Calculated properties

formula & space group & case & method & result & experimental value \\
\hline
cubic BaTiO3 & Pm-3m & +3.6% shear strain between [001] and [110] & MS2 & average electron effective mass 0.61 m₀ & unstrained BaTiO3 (phase not stated): electron mass 10 m_e (smallest effective mass, slightly oxygen-deficient) \\
orthorhombic Ge1 O6 Ti2 & C222 & - & mBJ & directionally averaged hole effective mass (harmonic mean) 3.175 m₀ & - \\
GeBiScTe4 & - & sheet & WC & calculated energy band gap 0.9 eV & - \\
rhombohedral Al2 Ba1 Hf1 O6 & R32 & - & PBEsol & directionally averaged hole effective mass (harmonic mean) 1.043 m₀ & - \\